First-principles data

Formula & Symmetry & Case & Method & Remark & Result \\
\hline
Co3Pd & R-3m & under biaxial strain of -2.25% in the (0001) plane & DFT (PBE) & doubtful & total energy per atom referenced to zero strain 16.11 meV atom⁻¹ \\
AlAs4Ga3 & Pm & under biaxial strain of +2% in the (001) plane & DFT (PBEsol) & doubtful & total energy per atom referenced to zero strain 8.883 meV atom⁻¹ \\
Ga2InO6Sc & Cm & +2% biaxial strain parallel to (001), zero out-of-plane strain & SevenNet-0+D3(BJ) (machine-learned potential) & - & total energy per atom referenced to zero strain 8.613 meV atom⁻¹; mean in-plane normal stress in the tension-positive convention 5.537 GPa \\
Bi4IO4P & C2/m & under biaxial strain of +1% in the (010) plane & SevenNet-l3i5 (machine-learned potential) & - & total energy per atom referenced to zero strain 1.038 meV atom⁻¹; mean in-plane normal stress in the tension-positive convention 0.799 GPa \\
scandium tantalate & Cmc2_1 & under biaxial strain of +0.8% in the (100) plane & SevenNet-l3i5 (machine-learned potential) & - & total energy per atom referenced to zero strain 1.078 meV atom⁻¹; mean in-plane normal stress in the tension-positive convention 1.628 GPa \\
Pt2S4SeSn2Te3 & - & 2D sheet, +3% uniaxial strain along the shortest lattice vector & MACE-MPA-0 (machine-learned potential) & - & total energy per atom referenced to zero strain 6.260 meV atom⁻¹; uniaxial stress (tension positive) 1.614 N/m \\
N6Ti3V2Zr & Pmm2 & under biaxial strain of -1.6% in the (001) plane & GFN1-xTB (tight binding) & - & total energy per atom referenced to zero strain 6.219 meV atom⁻¹; mean in-plane normal stress in the tension-positive convention -7.931 GPa \\
strontium titanium oxide & Amm2 & +2% biaxial strain parallel to (010), zero out-of-plane strain & DFT (PBE) & - & total energy per atom referenced to zero strain 9.056 meV atom⁻¹; mean in-plane normal stress in the tension-positive convention 5.808 GPa \\